Calculated properties

Si: silicon with 1 B and 2 P added, and 2 Si removed, in charge state +1, structure 822b4d was studied in r2SCAN meta-GGA, where its energy from the start equals -0.58 eV.
HfO2: the (−111) surface of monoclinic HfO2 with 1 C, 1 O and 2 H added, structure 5c2868 was studied in r2SCAN meta-GGA, where its energy from the start equals -1.55 eV.
Within r2SCAN meta-GGA, SiC: 4H-SiC with 3 C removed, structure 090b35 is found to have an energy from the start of -0.26 eV.
SiO2: α-quartz with 1 B, 1 Na and 1 H added, and 1 O removed, in charge state +2, structure fb2570 was studied in PBEsol, where its energy from the start equals 0.46 eV.